Simulation summary

## GePdPtSi (Pm, No. 6), 1 + 1 superlattice
r²SCAN results
remark: doubtful: it includes the strain energy of another functional's geometry
energy of formation: -0.52 eV/atom

## ordered Hf1.5Zr1.5O (P321, No. 150), 1 + 1 superlattice
PBE results
remark: doubtful: it includes the strain energy of another functional's geometry
energy of formation: -1.38 eV/atom

## CuFe2Ni6PtY2 (P-6m2, No. 187), 1 + 1 superlattice
PBEsol results
energy of formation: -0.28 eV/atom

## ordered Sn0.5Si0.25Ge0.25 (P2/m, No. 10), 1 + 1 superlattice
SCAN results
remark: doubtful: it includes the strain energy of another functional's geometry
energy of formation: 0.20 eV/atom

## ordered HgTe0.25S0.25Se0.5 (P3m1, No. 156), 1 + 1 superlattice
PET-OMAD-S (machine-learned potential) results
energy of formation: -0.16 eV/atom

## ordered Mo0.5W0.5B4 (Pmmm, No. 47), 1 + 1 superlattice
PBE results
remark: doubtful: it includes the strain energy of another functional's geometry
energy of formation: -0.15 eV/atom

## ordered K0.5Li0.5Cl0.5I0.5 (R3m, No. 160)
r2SCAN+D3(BJ) results
remark: doubtful: it includes the strain energy of another functional's geometry
energy of formation: -1.89 eV/atom

## ordered Sn0.25Si0.75 (Pmn2_1, No. 31)
PBEsol results
energy of formation: 0.10 eV/atom

## K2Pb2PSb (P3m1)
PET-OMAD-S (machine-learned potential) results
energy of formation: -0.26 eV/atom

## HfO4V (Cmmm, No. 65), 1 + 1 superlattice
PBEsol results
energy of formation: -2.95 eV/atom

## MgZnSn2Se4 (Pm), 2 + 2 superlattice
PBEsol results
energy of formation: -0.56 eV/atom

## Al2AsGaP2 (Imm2, No. 44)
PET-MAD-S 1.6 (machine-learned potential) results
energy of formation: -0.63 eV/atom

## marcasite FeS2 (Pnnm)
PET-OMat-S+D3(BJ) (machine-learned potential) results
energy of formation: -0.75 eV/atom
experiment: formation enthalpy -169.4 kJ/mol (marcasite, 298 K)

## PdPtTe2 (P21/m)
PBEsol results
energy of formation: -0.32 eV/atom

## Fe3Ge2Mn3 (P-6m2, No. 187)
PBEsol results
energy of formation: -0.11 eV/atom

## δ2-MoN
PW91 results
energy of formation: -0.46 eV/atom
experiment: MoN (phase not stated): formation enthalpy -70 kJ/mol